According to HISS, Ge on the Al site in intermetallic IrCoPtAl (P4mm) (with 25% germanium) has a DOS within ~0.4 eV of E_F of 0.219 states/eV per atom, a near-E_F spin polarization of -11.98 %, a total magnetic moment per cell of 10.71 μ_B and a largest local spin magnetic moment μ_spin of 2.553 μ_B.